First-principles data

Q: What does r²SCAN+rVV10 give for a short-circuited Cu(001)/PbZr0.5Ti0.5O3(001)/Cu(001) capacitor with a tetragonal P4mm film (17 cation planes thick, ending in PbO, ordered alloy, fcc Cu strained to fit the film, single domain, at the interface that the polarization points away from) (remark: not checked against measurements; an interface reacted)?
A: The areal density of contacts from the film's O to the electrode's Cu is 15.7 per nm², the shortest length of contacts from the film's O to the electrode's Cu is 1.97 Å, the mean length of contacts from the film's O to the electrode's Cu is 2.06 Å, the areal density of contacts from the film's Pb to the electrode's Cu is 12.6 per nm², the shortest length of contacts from the film's Pb to the electrode's Cu is 2.83 Å and the mean length of contacts from the film's Pb to the electrode's Cu is 2.86 Å.